Simulation summary

## Al(CH$_{3}$CH(CH$_{2}$)CH$_{3}$)Cp* → Al(CH$_{3}$CH(CH$_{2}$)CH$_{3}$)* + Cp* on Al/Co-terminated CoAl(110) (* = adsorbed)
harmonic transition-state theory on r2SCAN+rVV10//rev-vdW-DF2 results
remark: the same calculation in rev-vdW-DF2 missed its lab check on barriers; the slab's lower magnetic state isn't used
log10 of the backward rate constant in s⁻¹ (300 °C, per site at unit coverages): 9.5

## dried non-crystalline SiO$_{2}$ with strained, surface-exposed Si and free OH at an areal density of 1.4 nm⁻², N atom (bonded to 2 N) of intact adsorbed benzotriazole, coverage 0.69 per nm²
r2SCAN ΔSCF on r2SCAN+rVV10 geometries results
remark: its lab check passed, but had no case like this; one small patch, and a learned potential made the glass; the surface is metastable, as it has a lower form; less sure, as electrons probably drifted into a level that the hole pulls down
core-level N 1s binding energy (from the vacuum level of the adsorbate-free surface, calibrated to one measured line): 407.83 eV

## YAl$_{3}$ in P6$_{3}$/mmc, hexagonal, O interstitial defect
RPBE results
remark: not checked against measurements
formation energy relative to that of O's most stable site (extreme Al-rich limit, where a native defect costs no energy): 0.00 eV
formation energy relative to that of O's most stable site (extreme Y-rich limit, where a native defect costs no energy): 0.00 eV
formation energy relative to that of O's most stable site (chemical potentials midway between their two extremes): 0.00 eV

## amorphous In-Ga-Zn-O (In:Ga:Zn = 2:3:1), Zn atom (neighbours O at 1.99, 2.04, 2.08, 2.10 and 2.11 Å; H at 1.85 Å; nearest metal Ga at 2.98 Å; 1.85 Å from the defect) at interstitial H (charge 0; as H on metal; nearest metals Zn at 1.9 Å, Zn at 1.9 Å, In at 2.8 Å, In at 3.0 Å and Ga at 3.2 Å)
HSE06 on r2SCAN geometries results
remark: a learned potential made the glass; this form is never the stable one in HSE06
net s spin on the atom (in its PAW sphere): -0.010 electrons
net p spin on the atom (in its PAW sphere): -0.001 electrons
net d spin on the atom (in its PAW sphere): 0.064 electrons